Relaxed structures from a DFT study of interstitial F at the 90° Shockley partial in Si (Fd-3m)

They can include metastable forms and reference structures, such as a clean host or a free molecule. Learned potentials proposed many of the starting structures, and made any amorphous part.

The defect in the dipole's cell (FSi576, charge -1), relaxed in r2SCAN:
577
Lattice="18.8433 -18.9121 -0.0004 21.0148 18.9121 -0.0003 0 0 15.3992" pbc="T T T"
Si 16.472 -12.99 0.042
Si 23.092 -12.99 0.042
Si 18.684 -12.203 0.035
Si 25.262 -12.154 0.036
Si 11.947 -9.829 0.031
Si 7.476 -6.659 0.05
Si 9.706 -5.791 0.045
F 29.636 2.71 0.011
Si 30.765 5.868 0.047
Si 33.006 6.694 0.048
Si 26.252 9.06 0.001
Si 28.493 9.852 0.032
Si 15.167 12.179 0.032
Si 21.755 12.212 0.037
Si 17.344 13.004 0.039
Si 23.97 12.998 0.046
Si 21.022 -16.152 0.096
Si 16.59 -15.349 0.083
Si 9.696 -3.375 0.066
Si 31.778 -2.862 0.114
Si 5.071 -2.75 0.105
Si 35.403 2.755 0.101
Si 8.652 2.899 0.127
Si 31.222 3.533 0.086
Si 4.352 3.569 0.098
Si 17.249 15.356 0.089
Si 23.875 15.357 0.088
Si 19.427 16.161 0.092
Si 37.97 -0.392 0.168
Si 2.495 0.402 0.183
Si 35.718 0.398 0.225
Si 4.749 -0.393 0.254
Si 31.304 -0.578 0.475
Si 9.094 0.62 0.529
Si 11.36 0.629 1.426
Si 29.044 -0.579 1.469
Si 15.733 -0.396 1.694
Si 24.62 0.386 1.734
Si 26.429 -3.579 1.818
Si 13.145 -3.476 1.824
Si 19.884 -3.546 1.835
Si 28.643 -2.875 1.792
Si 15.442 -2.742 1.821
Si 22.115 -2.743 1.83
Si 22.367 -0.394 1.781
Si 17.989 0.395 1.762
Si 18.271 2.744 1.821
Si 24.886 2.737 1.848
Si 11.777 2.912 1.784
Si 13.99 3.599 1.804
Si 20.504 3.552 1.836
Si 14.054 5.938 1.844
Si 15.305 -9.833 1.929
Si 21.952 -9.843 1.919
Si 28.524 -9.791 1.867
Si 17.533 -9.053 1.917
Si 24.147 -9.034 1.909
Si 30.738 -6.776 1.864
Si 17.557 -6.692 1.877
Si 24.164 -6.69 1.871
Si 13.084 -5.856 1.878
Si 19.787 -5.903 1.871
Si 26.37 -5.918 1.852
Si 27.164 3.496 1.896
Si 20.623 5.91 1.871
Si 27.326 5.871 1.88
Si 16.259 6.708 1.867
Si 22.856 6.702 1.883
Si 9.691 6.804 1.861
Si 16.281 9.053 1.906
Si 22.896 9.064 1.919
Si 11.906 9.819 1.867
Si 25.128 9.847 1.931
Si 18.478 9.857 1.917
Si 17.719 -16.144 2.02
Si 19.911 -15.349 2.014
Si 13.124 -13.004 1.988
Si 19.798 -12.994 1.968
Si 15.345 -12.2 1.965
Si 21.993 -12.197 1.961
Si 10.816 -9.029 1.959
Si 10.826 -6.624 1.959
Si 32.916 -5.966 1.961
Si 6.319 -5.89 1.98
Si 32.857 -3.634 2.027
Si 6.248 -3.516 2.017
Si 34.996 -2.76 2.023
Si 8.468 -2.651 2.027
Si 5.448 2.769 2.033
Si 34.288 3.543 2.042
Si 7.574 3.664 2.039
Si 7.514 5.996 1.967
Si 29.6 6.621 1.971
Si 29.61 9.029 1.957
Si 18.442 12.211 1.959
Si 25.107 12.217 1.966
Si 20.641 13.003 1.968
Si 20.54 15.359 2.011
Si 22.738 16.151 2.02
Si 1.426 -0.4 2.101
Si 39.035 0.408 2.093
Si 32.101 2.659 2.1
Si 34.648 -0.412 2.166
Si 5.814 0.422 2.203
Si 32.368 0.296 2.339
Si 8.092 -0.312 2.388
Si 12.37 -0.306 3.421
Si 28.011 0.303 3.456
Si 25.719 -0.397 3.631
Si 14.661 0.405 3.595
Si 29.647 -3.729 3.74
Si 25.413 -2.74 3.736
Si 12.022 -2.648 3.74
Si 19.058 -0.4 3.697
Si 21.303 0.407 3.71
Si 28.39 2.64 3.744
Si 14.993 2.75 3.722
Si 17.212 3.541 3.749
Si 10.776 3.761 3.734
Si 18.645 -9.841 3.848
Si 25.23 -9.82 3.839
Si 14.172 -9.05 3.849
Si 20.858 -9.047 3.839
Si 27.426 -9.043 3.795
Si 14.196 -6.67 3.808
Si 20.883 -6.69 3.8
Si 27.426 -6.723 3.78
Si 29.643 -6.036 3.777
Si 16.449 -5.904 3.797
Si 23.095 -5.887 3.792
Si 16.542 -3.541 3.753
Si 23.192 -3.531 3.755
Si 18.8 -2.753 3.756
Si 21.573 2.757 3.766
Si 23.825 3.549 3.783
Si 17.321 5.899 3.788
Si 23.962 5.91 3.802
Si 10.783 6.067 3.774
Si 13.001 6.747 3.773
Si 19.535 6.702 3.801
Si 26.219 6.677 3.818
Si 13.003 9.068 3.794
Si 19.57 9.06 3.838
Si 15.199 9.844 3.835
Si 21.785 9.852 3.849
Si 21.023 -16.152 3.948
Si 16.599 -15.345 3.946
Si 16.475 -12.987 3.898
Si 23.092 -12.99 3.892
Si 18.686 -12.2 3.888
Si 25.263 -12.154 3.886
Si 11.934 -9.851 3.882
Si 7.476 -6.66 3.899
Si 9.705 -5.791 3.896
Si 9.695 -3.375 3.916
Si 30.734 3.38 3.907
Si 4.353 3.569 3.948
Si 30.728 5.79 3.9
Si 32.96 6.663 3.9
Si 26.252 9.056 3.852
Si 28.494 9.853 3.883
Si 15.167 12.178 3.88
Si 21.754 12.212 3.887
Si 17.343 13.005 3.89
Si 23.97 12.997 3.897
Si 17.247 15.356 3.942
Si 23.875 15.356 3.938
Si 19.426 16.161 3.943
Si 31.776 -2.866 3.962
Si 5.071 -2.75 3.955
Si 37.963 -0.394 4.021
Si 2.496 0.402 4.033
Si 35.417 2.756 3.977
Si 8.652 2.899 3.976
Si 4.749 -0.393 4.103
Si 35.708 0.396 4.078
Si 31.318 -0.582 4.333
Si 9.094 0.62 4.378
Si 29.059 -0.594 5.316
Si 11.359 0.63 5.275
Si 15.731 -0.398 5.546
Si 28.646 -2.88 5.643
Si 22.391 -0.382 5.623
Si 17.988 0.395 5.614
Si 24.648 0.403 5.575
Si 11.775 2.912 5.633
Si 28.524 -9.791 5.717
Si 30.737 -6.775 5.713
Si 17.558 -6.693 5.726
Si 24.165 -6.689 5.721
Si 13.082 -5.858 5.728
Si 19.789 -5.9 5.719
Si 26.37 -5.917 5.701
Si 26.433 -3.578 5.666
Si 13.143 -3.477 5.674
Si 19.892 -3.541 5.683
Si 15.44 -2.744 5.672
Si 22.127 -2.734 5.676
Si 18.271 2.744 5.674
Si 24.961 2.745 5.682
Si 27.27 3.477 5.68
Si 13.988 3.6 5.653
Si 20.502 3.552 5.693
Si 14.053 5.939 5.694
Si 20.626 5.91 5.722
Si 27.338 5.857 5.733
Si 16.258 6.71 5.716
Si 22.861 6.701 5.733
Si 9.691 6.804 5.711
Si 11.906 9.82 5.717
Si 13.101 -13.023 5.829
Si 19.8 -12.993 5.818
Si 15.327 -12.211 5.813
Si 21.994 -12.196 5.811
Si 15.298 -9.841 5.777
Si 21.953 -9.842 5.769
Si 17.529 -9.056 5.766
Si 10.815 -9.03 5.808
Si 24.147 -9.033 5.759
Si 10.826 -6.626 5.808
Si 32.916 -5.967 5.81
Si 6.32 -5.889 5.83
Si 7.515 5.996 5.817
Si 29.597 6.622 5.81
Si 29.611 9.027 5.807
Si 16.28 9.054 5.756
Si 22.898 9.064 5.769
Si 25.13 9.846 5.782
Si 18.477 9.858 5.767
Si 18.441 12.211 5.809
Si 25.108 12.217 5.816
Si 20.64 13.004 5.818
Si 17.723 -16.142 5.875
Si 19.915 -15.348 5.867
Si 32.855 -3.636 5.875
Si 6.248 -3.517 5.867
Si 34.99 -2.753 5.873
Si 8.468 -2.651 5.877
Si 1.426 -0.4 5.949
Si 39.036 0.409 5.94
Si 31.965 2.651 5.871
Si 5.45 2.769 5.883
Si 34.189 3.518 5.86
Si 7.575 3.664 5.889
Si 20.539 15.359 5.862
Si 22.737 16.15 5.87
Si 34.631 -0.404 6.023
Si 5.815 0.421 6.053
Si 8.092 -0.312 6.237
Si 32.346 0.314 6.204
Si 12.368 -0.305 7.27
Si 28.026 0.308 7.31
Si 14.656 0.407 7.443
Si 19.067 -0.402 7.544
Si 25.735 -0.387 7.475
Si 27.427 -9.041 7.645
Si 20.884 -6.688 7.649
Si 27.427 -6.721 7.629
Si 29.644 -6.037 7.628
Si 16.448 -5.905 7.645
Si 23.098 -5.882 7.64
Si 29.649 -3.731 7.593
Si 16.544 -3.542 7.602
Si 23.198 -3.526 7.603
Si 18.803 -2.752 7.603
Si 25.42 -2.734 7.583
Si 12.021 -2.648 7.59
Si 21.318 0.408 7.551
Si 28.39 2.647 7.603
Si 14.988 2.751 7.571
Si 21.601 2.759 7.606
Si 17.206 3.543 7.597
Si 23.864 3.546 7.612
Si 10.777 3.761 7.584
Si 17.321 5.9 7.637
Si 10.783 6.067 7.624
Si 13 6.747 7.623
Si 19.535 6.703 7.649
Si 13.003 9.068 7.643
Si 16.467 -12.991 7.742
Si 23.094 -12.99 7.742
Si 18.681 -12.202 7.735
Si 25.264 -12.153 7.736
Si 11.931 -9.857 7.73
Si 18.643 -9.842 7.696
Si 25.231 -9.82 7.688
Si 14.169 -9.052 7.697
Si 20.857 -9.047 7.688
Si 7.476 -6.66 7.749
Si 14.196 -6.672 7.657
Si 9.705 -5.791 7.745
Si 30.722 5.786 7.743
Si 23.969 5.908 7.652
Si 26.225 6.671 7.664
Si 32.952 6.657 7.746
Si 19.569 9.061 7.687
Si 26.257 9.052 7.701
Si 15.199 9.845 7.685
Si 21.785 9.852 7.698
Si 28.495 9.853 7.731
Si 15.166 12.179 7.731
Si 21.755 12.212 7.737
Si 17.342 13.007 7.739
Si 23.971 12.997 7.746
Si 21.03 -16.152 7.796
Si 16.566 -15.35 7.782
Si 9.695 -3.375 7.766
Si 31.781 -2.873 7.816
Si 5.072 -2.751 7.804
Si 35.368 2.756 7.796
Si 8.652 2.899 7.827
Si 30.728 3.371 7.762
Si 4.357 3.57 7.798
Si 17.243 15.359 7.79
Si 23.875 15.357 7.787
Si 19.422 16.163 7.792
Si 37.963 -0.389 7.867
Si 2.497 0.402 7.881
Si 35.709 0.403 7.923
Si 4.75 -0.394 7.953
Si 31.326 -0.593 8.193
Si 9.094 0.62 8.229
Si 11.358 0.63 9.126
Si 29.067 -0.593 9.171
Si 15.731 -0.396 9.391
Si 24.655 0.401 9.419
Si 26.371 -5.915 9.55
Si 26.433 -3.575 9.515
Si 13.144 -3.476 9.522
Si 19.892 -3.543 9.531
Si 28.647 -2.88 9.496
Si 15.441 -2.742 9.519
Si 22.126 -2.736 9.524
Si 22.393 -0.387 9.471
Si 17.987 0.396 9.457
Si 18.27 2.744 9.515
Si 24.967 2.746 9.53
Si 11.776 2.912 9.485
Si 27.271 3.478 9.536
Si 13.987 3.6 9.504
Si 20.502 3.552 9.525
Si 14.053 5.939 9.544
Si 15.297 -9.842 9.625
Si 21.953 -9.841 9.617
Si 28.524 -9.792 9.566
Si 17.528 -9.056 9.615
Si 24.147 -9.032 9.608
Si 30.737 -6.775 9.564
Si 17.557 -6.694 9.575
Si 24.166 -6.688 9.569
Si 13.082 -5.856 9.576
Si 19.788 -5.902 9.568
Si 20.627 5.911 9.569
Si 27.34 5.857 9.586
Si 16.258 6.71 9.566
Si 22.861 6.701 9.579
Si 9.691 6.804 9.561
Si 16.28 9.054 9.606
Si 22.897 9.064 9.618
Si 11.906 9.82 9.567
Si 25.13 9.846 9.628
Si 18.477 9.858 9.617
Si 17.72 -16.143 9.706
Si 19.913 -15.348 9.708
Si 13.102 -13.022 9.674
Si 19.799 -12.993 9.664
Si 15.327 -12.212 9.66
Si 21.994 -12.195 9.659
Si 10.815 -9.029 9.656
Si 10.826 -6.625 9.658
Si 32.916 -5.968 9.663
Si 6.32 -5.89 9.68
Si 32.856 -3.637 9.732
Si 6.248 -3.517 9.717
Si 34.99 -2.753 9.724
Si 8.468 -2.651 9.727
Si 31.966 2.649 9.721
Si 5.45 2.769 9.733
Si 34.189 3.519 9.709
Si 7.576 3.664 9.739
Si 7.515 5.996 9.667
Si 29.599 6.624 9.655
Si 29.613 9.028 9.656
Si 18.441 12.212 9.658
Si 25.108 12.216 9.665
Si 20.64 13.004 9.666
Si 20.539 15.36 9.709
Si 22.737 16.151 9.718
Si 1.426 -0.4 9.798
Si 39.035 0.409 9.788
Si 34.641 -0.402 9.867
Si 5.815 0.421 9.903
Si 8.092 -0.312 10.088
Si 32.36 0.314 10.052
Si 12.37 -0.306 11.121
Si 28.023 0.298 11.156
Si 25.726 -0.397 11.325
Si 14.661 0.406 11.293
Si 29.649 -3.731 11.444
Si 16.542 -3.541 11.45
Si 18.8 -2.753 11.449
Si 25.414 -2.74 11.433
Si 12.022 -2.648 11.439
Si 19.058 -0.4 11.388
Si 21.303 0.407 11.392
Si 14.993 2.75 11.42
Si 21.574 2.757 11.447
Si 17.212 3.542 11.445
Si 23.826 3.548 11.436
Si 10.777 3.762 11.435
Si 18.644 -9.841 11.544
Si 25.23 -9.82 11.537
Si 14.172 -9.05 11.546
Si 20.857 -9.048 11.536
Si 27.426 -9.042 11.494
Si 14.196 -6.67 11.506
Si 20.883 -6.69 11.497
Si 27.427 -6.722 11.477
Si 29.645 -6.038 11.479
Si 16.449 -5.903 11.494
Si 23.095 -5.886 11.49
Si 23.193 -3.531 11.452
Si 28.395 2.637 11.453
Si 17.321 5.899 11.486
Si 23.965 5.91 11.5
Si 10.783 6.067 11.474
Si 13.001 6.747 11.474
Si 19.536 6.702 11.497
Si 26.222 6.676 11.51
Si 13.003 9.068 11.494
Si 19.57 9.06 11.536
Si 15.2 9.843 11.536
Si 21.785 9.852 11.546
Si 21.022 -16.152 11.643
Si 16.595 -15.346 11.622
Si 16.473 -12.988 11.587
Si 23.092 -12.99 11.591
Si 18.685 -12.2 11.583
Si 25.263 -12.154 11.585
Si 11.934 -9.851 11.578
Si 7.476 -6.66 11.599
Si 9.705 -5.791 11.594
Si 9.695 -3.375 11.616
Si 35.412 2.755 11.619
Si 30.734 3.382 11.616
Si 4.352 3.569 11.646
Si 30.729 5.791 11.588
Si 32.961 6.663 11.593
Si 26.254 9.056 11.55
Si 28.495 9.852 11.58
Si 15.167 12.178 11.582
Si 21.754 12.212 11.586
Si 17.343 13.006 11.589
Si 23.97 12.998 11.595
Si 17.246 15.358 11.638
Si 23.875 15.357 11.636
Si 19.426 16.161 11.642
Si 31.777 -2.863 11.668
Si 5.071 -2.75 11.654
Si 37.967 -0.392 11.717
Si 2.496 0.402 11.73
Si 8.652 2.899 11.677
Si 4.749 -0.393 11.802
Si 35.715 0.399 11.772
Si 31.321 -0.578 12.034
Si 9.094 0.62 12.078
Si 29.053 -0.601 13.022
Si 11.36 0.629 12.975
Si 15.733 -0.398 13.243
Si 28.639 -2.887 13.346
Si 22.368 -0.388 13.313
Si 17.991 0.394 13.309
Si 24.619 0.387 13.258
Si 11.777 2.912 13.334
Si 27.168 3.495 13.308
Si 28.524 -9.791 13.417
Si 30.738 -6.775 13.415
Si 17.558 -6.691 13.424
Si 24.162 -6.694 13.419
Si 13.083 -5.857 13.426
Si 19.788 -5.901 13.417
Si 26.367 -5.923 13.399
Si 26.425 -3.586 13.364
Si 13.144 -3.477 13.372
Si 19.885 -3.543 13.379
Si 15.441 -2.743 13.369
Si 22.117 -2.74 13.371
Si 18.273 2.744 13.367
Si 24.885 2.735 13.363
Si 13.99 3.599 13.353
Si 20.503 3.552 13.38
Si 14.054 5.939 13.394
Si 20.624 5.91 13.419
Si 27.329 5.868 13.439
Si 16.258 6.708 13.416
Si 22.857 6.702 13.427
Si 9.691 6.805 13.411
Si 11.906 9.82 13.417
Si 13.121 -13.009 13.516
Si 19.798 -12.994 13.515
Si 15.343 -12.202 13.508
Si 21.993 -12.198 13.509
Si 15.304 -9.833 13.474
Si 21.95 -9.844 13.467
Si 17.533 -9.052 13.464
Si 10.817 -9.03 13.504
Si 24.145 -9.036 13.457
Si 10.826 -6.625 13.507
Si 32.916 -5.965 13.512
Si 6.32 -5.889 13.529
Si 32.093 2.653 13.505
Si 34.282 3.537 13.537
Si 7.514 5.996 13.517
Si 29.601 6.619 13.496
Si 29.609 9.027 13.508
Si 16.281 9.053 13.456
Si 22.896 9.064 13.467
Si 25.128 9.847 13.478
Si 18.478 9.857 13.466
Si 18.442 12.211 13.507
Si 25.107 12.218 13.515
Si 20.641 13.004 13.516
Si 17.718 -16.144 13.561
Si 19.911 -15.35 13.561
Si 32.857 -3.634 13.578
Si 6.248 -3.516 13.567
Si 34.994 -2.755 13.573
Si 8.468 -2.65 13.577
Si 1.427 -0.4 13.648
Si 39.038 0.409 13.638
Si 5.447 2.769 13.583
Si 7.574 3.664 13.589
Si 20.54 15.359 13.559
Si 22.738 16.151 13.568
Si 34.648 -0.406 13.719
Si 5.814 0.421 13.752
Si 8.092 -0.311 13.937
Si 32.367 0.309 13.9
Si 12.371 -0.305 14.97
Si 27.88 0.172 15.004
Si 14.66 0.406 15.143
Si 25.62 -0.461 15.178
Si 19.062 -0.402 15.244
Si 27.426 -9.042 15.344
Si 20.873 -6.7 15.348
Si 27.426 -6.721 15.329
Si 29.644 -6.037 15.329
Si 16.453 -5.901 15.345
Si 23.083 -5.904 15.34
Si 29.65 -3.73 15.294
Si 23.161 -3.556 15.303
Si 16.544 -3.539 15.301
Si 18.802 -2.752 15.302
Si 25.375 -2.792 15.284
Si 12.022 -2.648 15.289
Si 21.311 0.406 15.25
Si 27.842 2.49 15.29
Si 14.993 2.75 15.271
Si 21.58 2.758 15.305
Si 17.213 3.541 15.296
Si 23.831 3.551 15.31
Si 10.777 3.761 15.284
Si 17.321 5.898 15.336
Si 10.783 6.067 15.324
Si 13.001 6.746 15.323
Si 19.535 6.702 15.349
Si 13.003 9.067 15.343
Si 18.641 -9.845 15.395
Si 25.23 -9.82 15.388
Si 20.853 -9.055 15.387
Si 14.185 -9.039 15.397
Si 14.201 -6.662 15.356
Si 23.956 5.912 15.351
Si 26.211 6.68 15.362
Si 19.57 9.06 15.387
Si 15.2 9.844 15.385
Si 21.785 9.852 15.397
